Calculations on Li2NiSnO4 (space group P2/m) with r2SCAN+U yield a crystallographic density D_x of 5.43 g cm⁻³ and an energy above the convex hull of competing phases of 20 meV per atom.
With r2SCAN, we obtain for Ag3SF (space group R3) a crystallographic density D_x of 6.97 g cm⁻³ and an atomization energy per atom of 3.05 eV per atom.
With r2SCAN, we obtain for Y6Ag5Tl (space group Cmmm) a crystallographic density D_x of 7.24 g cm⁻³, an energy above the convex hull of competing phases of 7 meV per atom, an atomization energy per atom of 3.78 eV per atom and a DOS at E_F of 0.55 per eV per atom.
Calculations on MgO (space group Pm-3m) with r2SCAN+rVV10 yield a crystallographic density D_x of 3.73 g cm⁻³, an energy above the convex hull of competing phases of 806 meV per atom and an atomization energy per atom of 4.55 eV per atom. As measured, MgO (Fm-3m) has a cohesive energy of 5.14 eV per atom. As measured, MgO (periclase, Fm-3m) has a density of 3.58 g/cm³ (298 K).